Computed values

## oxygen vacancy (V_O) close to the interface between amorphous HfO$_{2}$ and amorphous SiO$_{2}$, a-HfO$_{2}$ side of interface 1, d = 2.0 Å
r2SCAN results
remark: one site in one model; a metastable level in HSE06; a nearby site is lower; a lower state of another sort isn't counted; the same calculation in HSE06 missed its lab check
ε(+1/0) − E$_{VBM}$, a-HfO$_{2}$: 2.98 eV